With DFT-r2SCAN, we obtain for a (11-1) slab of silver bismuth sulfide (AgBi3S5) (C2/m, No. 12) (terminated by S over BiS) an outward displacement of the outermost S atoms relative to the slab centre of -0.17 angstrom. With DFT-r2SCAN, we obtain for the (110) surface of MnSc2Se4 (Fd-3m) (ending in half a plane of Sc over Se) an outward displacement of the outermost Sc atoms relative to the slab centre of -0.35 angstrom.